Simulation summary

ZnSnO3 (space group R32)
functional: rigid-ion Morse (force field)
elastic constant C44: 74.51 GPa
Poisson's ratio (Hill average): 0.296
longitudinal speed of sound in a polycrystal: 6.140 km/s
transverse speed of sound in a polycrystal: 3.306 km/s
elastic Debye temperature: 492.0 K

Nb4CN3 (space group Cmmm)
functional: DFT-HSE06
density of states within about 0.2 eV of the Fermi level: 0.288 states/eV per atom

BaAgGa3 (space group I4mm, No. 107)
functional: DFT (LDA)
calculated band gap: 0.00 eV

HfNbO4 (space group C2/m, No. 12)
functional: DFT-r2SCAN
mean distance from the Nb site to its first shell of neighbours: 1.918 Å

In8P7Sb (space group P-4m2)
functional: DFT-r2SCAN
mean electron effective mass: 0.06 electron masses

Ge7Sn (space group P-43m)
functional: DFT (LDA)
volume: 23.2 Å³ per atom

SrAl2P2 (space group P63/mmc, No. 194)
functional: DFT-PBEsol
elastic constant C44: 41.22 GPa
median energy of the optical transitions: 3.662 eV
Poisson's ratio (Hill average): 0.232
longitudinal speed of sound in a polycrystal: 6.481 km/s
transverse speed of sound in a polycrystal: 3.829 km/s
elastic Debye temperature: 448.1 K

fluorite-type lead(IV) oxide
functional: HSE06+D3(BJ)
calculated band gap: 0.00 eV
experiment: PbO2 (β, P42/mnm): optical gap 1.7 eV